DFT results

We ran transition-state theory on rev-vdW-DF2//r²SCAN+rVV10 (no better than guessing on published processes) on the initial uptake of (2,4-dimethylpentadienyl)(ethylcyclopentadienyl)ruthenium with no inhibitor on clean Ru(0001) vs. amorphous SiO2 with 4.1 OH/nm² (precursor supplied at 10 Pa) (remark: this method missed its lab check on sticking probabilities; first steps on ideal surfaces, not a film's selectivity; one patch of a glass that a learned potential made; the limits are for a further step that takes 1 s or no time; the slab has a lower form; this approach missed its lab check on selectivity; uptake on Ru(0001) may be too high; uptake on SiO2 is rough) and found that its lower estimate of log10 of the relative uptake rate, Ru(0001) vs. SiO2, at T = 150 °C is 0.1 and its upper bound of log_10(r_Ru(0001)/r_SiO2), r = uptake rate, at 150 °C is 9.6.